formula; space group; case; theory; remark; result; observed
silver tantalum niobium oxide (Ag2TaNbO6); R3, rhombohedral; -; r2SCAN; -; bulk modulus 162 GPa; -
Li2Sb2Se3S; Pm; -; PBE; -; highest zone-centre vibration of the computed cell 238.2 cm⁻¹; -
LiFeAs (lithium iron arsenide); P4/nmm, tetragonal; -; PBE; -; net magnetic moment 0.11 μB per atom; -
rhombohedral tungsten(IV) sulfide; -; nanosheet, 4-layer; PBE+D3(BJ); doubtful; electron affinity 3.87 eV; -
(110)-oriented CsCl-type ZnGd surface; -; 7.7 Å thick layer; PBE; -; "mean distance to the nearest neighbour 3.073 Å; distance between the film's outermost nuclei 5.008 Å; shortest distance between two atoms 3.061 Å"; -
tantalum niobium carbide (TaNbC2); Pmma, orthorhombic; substitutional Pb impurity at the Nb site, site fraction 1/8; r2SCAN+SOC; -; density of states within about 0.4 eV of the Fermi level 0.366 states/eV per atom; -
face-centered cubic metallic silver; -; -; PBE; -; lattice constant a 4.150 Å; a = 4.09 Å (fcc, in calcined multiphase oxide composite powder, XRD Rietveld refinement)
aluminum gallium phosphide (Al3GaP4); P-43m, cubic; neutral vacant P site, pure-element reservoirs, 32-atom supercell; MACE-MPA-0 (machine-learned potential); -; formation energy 3.22 eV; -
zirconium titanium nitride (Zr2Ti3N5); R-3m, rhombohedral; substitutional Hf impurity at the Zr site, site fraction 1/8; PBEsol; -; "lattice constant a 3.076 Å; lattice constant c 37.64 Å; mean distance from the doped site to its 6 nearest neighbours 2.215 Å; change in volume per atom -0.151 %"; -
Si4C; Cm; -; GFN1-xTB (tight binding); -; density of states within about 0.4 eV of the Fermi level 0.089 states/eV per atom; -
indium gallium selenide (InGaSe2); -; nanosheet; PBE; -; "lattice constant a 3.943 Å; mean distance to the nearest neighbour 2.594 Å; height between the outermost atoms 5.130 Å; mean distance from Ga to its 4 nearest neighbours 2.569 Å"; -
SnSTe; P3m1, trigonal; -; PBE+D3; -; density of states within about 0.4 eV of the Fermi level 0.377 states/eV per atom; -
Mg3Au; P63/mmc; (0001) surface, 4.3 Å film; r2SCAN+rVV10; -; work function 2.95 eV; -
SnSi7C8; Pm; neutral Si vacancy (site 7 of 7), 32-atom cell, from the pure elements; WC; doubtful: it includes the strain energy of another functional's geometry; formation energy 7.28 eV; -
(110)-oriented zinc-blende gallium monoarsenide surface; -; 14.2 Å thick layer; PBE+D3(BJ); doubtful: it includes the strain energy of another functional's geometry; surface energy 0.81 J/m²; surface energy 0.76 J/m² ((110) face, fracture surface energy)
Al3P2As; P3m1; (11-20) surface, 5.9 Å film; PBE; -; ionization potential 5.48 eV; -
B2NP; P3m1; (11-20) surface, 4.3 Å film; HSE06@PBE; -; ionization potential 5.85 eV; -
BiTeI (bismuth tellurium iodide); P63mc, hexagonal; substitutional S impurity at the I site, site fraction 1/8; r2SCAN; doubtful: the moment doesn't fit the electron count, so bands are partly filled on this k-mesh; "computed widest gap near the Fermi level 1.411 eV; computed gap between filled and empty levels 0.000 eV"; undoped BiTeI (P3m1): optical gap 0.39 eV (295 K, absorption)
InGaSeTe; P3m1; sheet, 2 layers; LDA; -; computed smallest direct gap 1.193 eV; -
WMo3S4Se4; P3m1; neutral Se vacancy (site 1 of 4), 36-atom cell, from the pure elements; LDA; doubtful: it includes the strain energy of another functional's geometry; formation energy 2.86 eV; -
YTaC2; R-3m; (11-20) surface, 4.9 Å film; RPBE; -; computed band gap 0.00 eV; -
In4AsP3; P-43m, cubic; -; PET-OMAD-S (machine-learned potential); -; formation energy -0.20 eV per atom; -
Ta-Nb-Al compound TaNb2Al9; Immm, orthorhombic; (001) face, 5.7 Å thick layer; PBEsol; -; surface energy 2.16 J/m²; -
In2TeSe; P4/mmm; -; PBE; -; "density 6.325 g/cm³; mean distance to the nearest neighbour 3.055 Å; mean distance from Te to its 6 nearest neighbours 3.059 Å; mean distance from Se to its 6 nearest neighbours 3.059 Å"; -